MnNiP in P-62m was studied in r²SCAN, where its root-mean-square displacement of manganese along the c axis at 298 K equals 0.072 Å, its rms displacement of Mn perpendicular to c at 298 K equals 0.077 Å, its root-mean-square displacement of nickel along the c axis at 298 K equals 0.078 Å, its rms displacement of Ni perpendicular to c at 298 K equals 0.068 Å, its root-mean-square displacement of phosphorus along the c axis at 298 K equals 0.069 Å and its rms displacement of P perpendicular to c at 298 K equals 0.067 Å.